1. hydroxyl-terminated α-Al2O3(0001) at a bridging OH coverage of 15.3 nm⁻², C atom (in a molecule with no bond to the surface; bonded to 3 C and Pt) of intact adsorbed Pt(MeCp)Me3, adsorbed at a surface density of 0.73 × 10¹⁴ per cm²: r2SCAN+rVV10 d_min(C–C) 1.42 angstrom, longest C-C bond distance 1.49 angstrom, bond distance R(C–Pt) 2.35 angstrom, height along the surface normal, measured from the adsorbate-free slab's topmost heavy atom 3.7 angstrom
2. α-cristobalite SiO2(101) with 4.9 single silanols per nm², C atom (bonded to 3 C and Y; one of 3 alike) of intact adsorbed Y(EtCp)3, coverage 0.61 per nm²: r2SCAN+rVV10 d_min(C–C) 1.41 angstrom, longest C-C bond distance 1.50 angstrom, bond distance R(C–Y) 2.88 angstrom, height along the surface normal, measured from the adsorbate-free slab's topmost heavy atom 2.9 angstrom
3. β-Si3N4 (0001) with surface densities of 6.0 nm⁻² for NH2 and 6.0 nm⁻² for NH, C atom (in a molecule with no bond to the surface; bonded to 4 C; one of 2 alike) of intact adsorbed 2,2,6,6-tetramethyl-3,5-heptanedione (enol), adsorbed at a surface density of 0.67 × 10¹⁴ per cm²: r2SCAN+rVV10 d_min(C–C) 1.53 angstrom, longest C-C bond distance 1.54 angstrom, height along the surface normal, measured from the adsorbate-free slab's topmost heavy atom 3.5 angstrom
4. pristine monoclinic HfO2(-111), C atom (bonded to 3 C and Pt) of intact adsorbed Pt(MeCp)Me3, adsorbed at a surface density of 0.76 × 10¹⁴ per cm²: r2SCAN+rVV10 d_min(C–C) 1.42 angstrom, longest C-C bond distance 1.49 angstrom, bond distance R(C–Pt) 2.34 angstrom, height along the surface normal, measured from the adsorbate-free slab's topmost heavy atom 3.6 angstrom